According to r²SCAN+rVV10, the (110) surface of SiPN3 (Pmn21) has a surface energy of 1.50 J/m².